Computed values

| formula | space group | method | V/N [Å3/atom] |
|---|---|---|---|
| TlICl4 | I4/mcm | r2SCAN | 33.1 |